Calculated properties

We ran BEEF-vdW on rev-vdW-DF2 geometries on an ordered monolayer of C6H6O (R-OH → RO* + ½ H2, R = phenyl) on clean TiN(100) surface (4.48 molecules per nm², 2 per cell) (remark: this kind of calculation missed its lab check; such changes were mostly too negative) and found that its work-function modification Δϕ due to the coating is 0.92 eV.
We ran BEEF-vdW on rev-vdW-DF2 geometries on an ordered monolayer of the carboxylic acid C13H26O2 (R-COOH → RCOO* + H*, R = dodecyl, H* on a surface anion) on unmodified ZrO2(001) in the monoclinic phase (3.73 molecules per nm², 1 per cell) (remark: this kind of calculation missed its lab check; such changes were mostly too negative; the surface may rebuild to a lower form; includes a rearrangement of the surface) and found that its work function change upon coating (vacuum level shift, no band bending) is -1.41 eV.
We ran BEEF-vdW on rev-vdW-DF2 geometries on an ordered monolayer of the amine C6H7N (R-NH2 → RNH2*, R = phenyl) on bare MgO(100) (4.55 molecules per nm², 2 per cell) (remark: this kind of calculation missed its lab check; such changes were mostly too negative; not every molecule is bonded to the surface) and found that its work function change upon coating (vacuum level shift, no band bending) is -0.44 eV.
When an ordered monolayer of the carboxylic acid C12H24O2 (R-COOH → RCOO* + ½ H2, R = undecyl) on unmodified gold (111) (4.58 molecules per nm², 1 per cell) is calculated with optB88-vdW on rev-vdW-DF2 geometries (remark: this kind of calculation missed its lab check; such changes were mostly too negative; noisy by about 0.05 eV; without the herringbone reconstruction), the work-function modification Δϕ due to the coating is -0.76 eV.
When an ordered monolayer of the carboxylic acid C12H22O2 (R-COOH → RCOO* + ½ H2, R = undec-10-enyl) on unmodified aluminum (111) (4.84 molecules per nm², 1 per cell) is calculated with optB88-vdW on rev-vdW-DF2 geometries (remark: this kind of calculation missed its lab check; such changes were mostly too negative; noisy by about 0.05 eV; a thicker slab binds a little more weakly), the work-function modification Δϕ due to the coating is -1.33 eV.
We ran BEEF-vdW on rev-vdW-DF2 geometries on an ordered monolayer of the phosphonic acid C6H6F9O3P (R-PO(OH)2 → RPO3H* + ½ H2, R = 1H,1H,2H,2H-perfluorohexyl) on bare Ta(110) (3.72 molecules per nm², 2 per cell) (remark: this kind of calculation missed its lab check; such changes were mostly too negative) and found that its work-function modification Δϕ due to the coating is -0.29 eV.
When an ordered monolayer of the phosphonic acid C11H25O4P (R-PO(OH)2 → RPO3H* + H*, R = 11-hydroxyundecyl, H* on a surface anion) on clean rutile TiO2 (110) surface (3.49 molecules per nm², 2 per cell) is calculated with r²SCAN+rVV10 on rev-vdW-DF2 geometries (remark: this kind of calculation missed its lab check; sensitive to the slab's thickness; such changes were mostly too negative; protons moved, so the layer isn't quite the equation's product), the work function change upon coating (vacuum level shift, no band bending) is -1.64 eV.
When an ordered monolayer of the thiol C12H26S (R-SH → RS* + ½ H2, R = dodecyl) on clean TiC(100) surface (4.29 molecules per nm², 2 per cell) is calculated with optB88-vdW on rev-vdW-DF2 geometries (remark: this kind of calculation missed its lab check; such changes were mostly too negative; noisy by about 0.05 eV), the work-function modification Δϕ due to the coating is -0.78 eV.
We ran rev-vdW-DF2 on an ordered monolayer of the phosphonic acid C6H7O3P (R-PO(OH)2 → RPO3H* + ½ H2, R = phenyl) on bare tetragonal W2N(001), of the β-Mo2N type (3.64 molecules per nm², 2 per cell) (remark: this kind of calculation missed its lab check; such changes were mostly too negative) and found that its work-function modification Δϕ due to the coating is -1.68 eV.
We ran optB88-vdW on rev-vdW-DF2 geometries on an ordered monolayer of C6H6O (R-OH → RO* + ½ H2, R = phenyl) on bare Ag(111) (3.97 molecules per nm², 2 per cell) (remark: this kind of calculation missed its lab check; such changes were mostly too negative; noisy by about 0.05 eV) and found that its work-function modification Δϕ due to the coating is -0.03 eV.
We ran optB88-vdW on rev-vdW-DF2 geometries on an ordered monolayer of the carboxylic acid C12H24O2 (R-COOH → RCOO* + ½ H2, R = undecyl) on unmodified tungsten (110) (4.04 molecules per nm², 2 per cell) (remark: this kind of calculation missed its lab check; such changes were mostly too negative; noisy by about 0.05 eV; a carboxylate has bent over, and binds through its carbon too) and found that its work-function modification Δϕ due to the coating is -1.48 eV.
When an ordered monolayer of the carboxylic acid C9H18O2 (R-COOH → RCOO* + H*, R = octyl, H* on a surface anion) on bare RuO2(110) (5.1 molecules per nm², 2 per cell) is calculated with BEEF-vdW on rev-vdW-DF2 geometries (remark: this kind of calculation missed its lab check; r2SCAN+rVV10's magnetism here may be an artefact; such changes were mostly too negative; not every molecule is bonded to the surface; protons moved, so the layer isn't quite the equation's product; without spin, though the layer may be magnetic), the work-function modification Δϕ due to the coating is -1.19 eV.
When an ordered monolayer of the amine C4H11N (R-NH2 → RNH2*, R = butyl) on alpha-phase Al2O3 with a clean exposed (1-102) plane (2.74 molecules per nm², 2 per cell) is calculated with optB88-vdW on rev-vdW-DF2 geometries (remark: this kind of calculation missed its lab check; such changes were mostly too negative), the work function change upon coating (vacuum level shift, no band bending) is -1.88 eV.
When an ordered monolayer of the amine C6H7N (R-NH2 → RNH2*, R = phenyl) on unmodified rhenium (0001) (3.81 molecules per nm², 2 per cell) is calculated with optB88-vdW on rev-vdW-DF2 geometries (remark: this kind of calculation missed its lab check; such changes were mostly too negative; noisy by about 0.05 eV; not every molecule is bonded to the surface; a ring has leant over, and binds through its carbons), the work-function modification Δϕ due to the coating is -2.02 eV.
When an ordered monolayer of the aminosilane C15H36N2Si (O-H* + R-SiMe2(NMe2) → O-SiMe2R* + HNMe2, R = 11-aminoundecyl) on α-SiO2(0001) (quartz) bearing 9.7 geminal Si-OH groups per nm² (2.44 molecules per nm², 2 per cell) is calculated with r²SCAN+rVV10 on rev-vdW-DF2 geometries (remark: this kind of calculation missed its lab check; such changes were mostly too negative), the work function change upon coating (vacuum level shift, no band bending) is -0.62 eV.
When an ordered monolayer of the sulfonic acid C10H5F17O3S (R-SO3H → RSO3* + ½ H2, R = 1H,1H,2H,2H-perfluorodecyl) on clean RuAl(110) surface (2.28 molecules per nm², 2 per cell) is calculated with BEEF-vdW on rev-vdW-DF2 geometries (remark: this kind of calculation missed its lab check; r2SCAN+rVV10's magnetism here may be an artefact; such changes were mostly too negative), the work-function modification Δϕ due to the coating is -0.19 eV.
When an ordered monolayer of the carboxylic acid C13H26O2 (R-COOH → RCOO* + H*, R = dodecyl, H* on a surface anion) on bare hex-La2O3(0001) (2.99 molecules per nm², 2 per cell) is calculated with r²SCAN+rVV10 on rev-vdW-DF2 geometries (remark: this kind of calculation missed its lab check; such changes were mostly too negative; includes a rearrangement of the surface), the work function change upon coating (vacuum level shift, no band bending) is -0.89 eV.
We ran r²SCAN+rVV10 on rev-vdW-DF2 geometries on an ordered monolayer of the alcohol C18H38O (R-OH → RO* + ½ H2, R = octadecyl) on bare Rh(111) (5.36 molecules per nm², 1 per cell) (remark: this kind of calculation missed its lab check; such changes were mostly too negative) and found that its work-function modification Δϕ due to the coating is -1.56 eV.
When an ordered monolayer of the thiol C11H24OS (R-SH → RS* + ½ H2, R = 11-hydroxyundecyl) on bare Ir(111) (3.93 molecules per nm², 1 per cell) is calculated with optB88-vdW on rev-vdW-DF2 geometries (remark: this kind of calculation missed its lab check; such changes were mostly too negative; noisy by about 0.05 eV), the work-function modification Δϕ due to the coating is -2.17 eV.
We ran BEEF-vdW on rev-vdW-DF2 geometries on an ordered monolayer of the phosphonic acid C10H6F17O3P (R-PO(OH)2 → RPO3H* + H*, R = 1H,1H,2H,2H-perfluorodecyl, H* on a surface anion) on bare tetragonal SrTiO3(001), SrO-ended (1.65 molecules per nm², 1 per cell) (remark: this kind of calculation missed its lab check; such changes were mostly too negative; protons moved, so the layer isn't quite the equation's product) and found that its work function change upon coating (vacuum level shift, no band bending) is 2.24 eV.
When an ordered monolayer of the amine C18H39N (R-NH2 → RNH2*, R = octadecyl) on unmodified copper (110) (3.72 molecules per nm², 1 per cell) is calculated with r²SCAN+rVV10 on rev-vdW-DF2 geometries (remark: this kind of calculation missed its lab check; such changes were mostly too negative; a thicker slab binds a little more weakly), the work-function modification Δϕ due to the coating is -2.27 eV.
We ran optB88-vdW on rev-vdW-DF2 geometries on an ordered monolayer of the phosphonic acid C12H27O3P (R-PO(OH)2 → RPO3* + H2, R = dodecyl) on bare Ni(111) (3.85 molecules per nm², 1 per cell) (remark: this kind of calculation missed its lab check; such changes were mostly too negative; noisy by about 0.05 eV) and found that its work-function modification Δϕ due to the coating is -0.64 eV.
We ran r²SCAN+rVV10 on rev-vdW-DF2 geometries on an ordered monolayer of the phosphonic acid C6H6F9O3P (R-PO(OH)2 → RPO3H* + H*, R = 1H,1H,2H,2H-perfluorohexyl, H* on a surface anion) on unmodified HfO2(001) in the monoclinic phase (3.79 molecules per nm², 1 per cell) (remark: this kind of calculation missed its lab check; such changes were mostly too negative; the surface may rebuild to a lower form) and found that its work function change upon coating (vacuum level shift, no band bending) is 0.14 eV.
We ran BEEF-vdW on rev-vdW-DF2 geometries on an ordered monolayer of the phosphonic acid C8H19O3P (R-PO(OH)2 → RPO3H* + H*, R = octyl, H* on a surface anion) on bare GaN(10-10) (4.06 molecules per nm², 2 per cell) (remark: this kind of calculation missed its lab check; such changes were mostly too negative; protons moved, so the layer isn't quite the equation's product) and found that its work function change upon coating (vacuum level shift, no band bending) is 0.62 eV.
When an ordered monolayer of the phosphonic acid C6H2F5O3P (R-PO(OH)2 → RPO3H* + ½ H2, R = pentafluorophenyl) on unmodified platinum (111) (4.28 molecules per nm², 2 per cell) is calculated with optB88-vdW on rev-vdW-DF2 geometries (remark: this kind of calculation missed its lab check; such changes were mostly too negative; noisy by about 0.05 eV), the work-function modification Δϕ due to the coating is -0.36 eV.
When an ordered monolayer of the carboxylic acid C12H22O2 (R-COOH → RCOO* + H*, R = undec-10-enyl, H* on a surface anion) on uncoated wurtzite-phase ZnO (10-10) (4.47 molecules per nm², 3 per cell) is calculated with r²SCAN+rVV10 on rev-vdW-DF2 geometries (remark: this kind of calculation missed its lab check; such changes were mostly too negative), the work function change upon coating (vacuum level shift, no band bending) is -0.25 eV.
When an ordered monolayer of the thiol C12H26S (R-SH → RS* + H*, R = dodecyl, H* on a surface anion) on uncoated beta-Ga2O3(010) (1.46 molecules per nm², 1 per cell) is calculated with rev-vdW-DF2 (remark: this kind of calculation missed its lab check; such changes were mostly too negative), the work function change upon coating (vacuum level shift, no band bending) is -1.34 eV.
When an ordered monolayer of the amine C10H6F17N (R-NH2 → RNH2*, R = 1H,1H,2H,2H-perfluorodecyl) on clean rutile SnO2 (110) surface (3.11 molecules per nm², 2 per cell) is calculated with r²SCAN+rVV10 on rev-vdW-DF2 geometries (remark: this kind of calculation missed its lab check; sensitive to the slab's thickness; such changes were mostly too negative), the work function change upon coating (vacuum level shift, no band bending) is -1.43 eV.
We ran rev-vdW-DF2 on an ordered monolayer of the carboxylic acid C12H22O2 (R-COOH → RCOO* + ½ H2, R = undec-10-enyl) on unmodified ruthenium (0001) (4.54 molecules per nm², 2 per cell) (remark: this kind of calculation missed its lab check; such changes were mostly too negative) and found that its work-function modification Δϕ due to the coating is -1.44 eV.
When an ordered monolayer of the phosphonic acid C8H19O3P (R-PO(OH)2 → RPO3* + H2, R = octyl) on bare NiAl(110) (3.46 molecules per nm², 2 per cell) is calculated with optB88-vdW on rev-vdW-DF2 geometries (remark: this kind of calculation missed its lab check; such changes were mostly too negative; noisy by about 0.05 eV; the molecules pull a cation off the surface, and may etch it), the work-function modification Δϕ due to the coating is -1.72 eV.